1. chalcopyrite SnCdAs$_2$ (I$\bar{4}$2d), point defect $\mathrm{Sn_{i}}$: HSE06 (remark: further charges may be stable) transition level above valence band (+2/+1) 0.27 eV, transition level below conduction band (+2/+1) 0.01 eV, transition level above valence band (+1/0) 0.28 eV, transition level below conduction band (+1/0) 0.00 eV
2. monoclinic HfO2 (P21/c), Zr on Hf's site next to interstitial Li: r2SCAN (remark: some electrons of Zr_Hf–Li_i(0) may be the host's own) transition level above valence band (+1/0) 4.35 eV
3. Sc$_2$CF$_2$ (P$\bar{3}$m1), point defect $\mathrm{C_{F}}$: r²SCAN+rVV10 with HSE06 band edges (remark: further charges may be stable) transition level above valence band (+3/+2) 0.81 eV, transition level below conduction band (+3/+2) 1.05 eV, transition level above valence band (+2/+1) 0.90 eV, transition level below conduction band (+2/+1) 0.95 eV, transition level above valence band (+1/-3) 1.47 eV, transition level below conduction band (+1/-3) 0.39 eV
4. InGaZnO4 (P2/m), N on O's site next to a vacancy of Ga, an ordered alloy: HSE06 (remark: the host may rearrange around N_O–v_Ga(+1); the host may rearrange around N_O–v_Ga(0)) transition level above valence band (+1/0) 2.35 eV, transition level below conduction band (+1/0) 0.64 eV
5. HgMgSi$_2$P$_4$ (I$\bar{4}$), point defect $\mathrm{V_{P}}$: HSE06 (remark: further charges may be stable) transition level above valence band (+3/+1) 0.39 eV, transition level below conduction band (+3/+1) 1.80 eV, transition level above valence band (+1/0) 0.96 eV, transition level below conduction band (+1/0) 1.24 eV, transition level above valence band (0/-1) 0.97 eV, transition level below conduction band (0/-1) 1.23 eV
6. zinc-blende CdTe (F-43m), vacancy of Cd next to interstitial H: HSE06 transition level above valence band (+1/-1) 0.29 eV, transition level below conduction band (+1/-1) 1.22 eV
7. SiP$_2$O$_7$ (P6$_3$/m), point defect $\mathrm{N_{O}}$, 2c site (1/3, 2/3, 0.25): HSE06 transition level above valence band (+1/0) 0.71 eV, transition level below conduction band (+1/0) 7.48 eV, transition level above valence band (0/-1) 2.43 eV, transition level below conduction band (0/-1) 5.76 eV
8. InAgS$_2$ (Pna2$_1$), point defect $\mathrm{V_{Ag}}$: r²SCAN with HSE06 band edges transition level above valence band (0/-1) 0.08 eV, transition level below conduction band (0/-1) 1.52 eV
9. Zn2TeSe (P-4m2), Li on Zn's site: HSE06 transition level above valence band (0/-1) 0.07 eV, transition level below conduction band (0/-1) 1.91 eV
10. Sn$_2$ZnO$_5$ (Cmcm), point defect $\mathrm{Sn_{Zn}}$: r²SCAN with HSE06 band edges (remark: further charges may be stable) transition level above valence band (+2/+1) 2.65 eV, transition level below conduction band (+2/+1) 0.09 eV, transition level above valence band (+1/0) 2.72 eV, transition level below conduction band (+1/0) 0.02 eV
11. β-Si$_3$N$_4$, point defect $\mathrm{Zn_{Si}}$: HSE06 (remark: further charges may be stable) transition level above valence band (0/-1) 0.74 eV, transition level below conduction band (0/-1) 5.03 eV, transition level above valence band (-1/-2) 1.55 eV, transition level below conduction band (-1/-2) 4.22 eV
12. TiTlLi$_3$S$_4$ (P$\bar{4}$3m), point defect $\mathrm{Al_{Ti}}$: r²SCAN+rVV10 with HSE06 band edges (remark: further charges may be stable) transition level above valence band (0/-1) 1.25 eV, transition level below conduction band (0/-1) 2.36 eV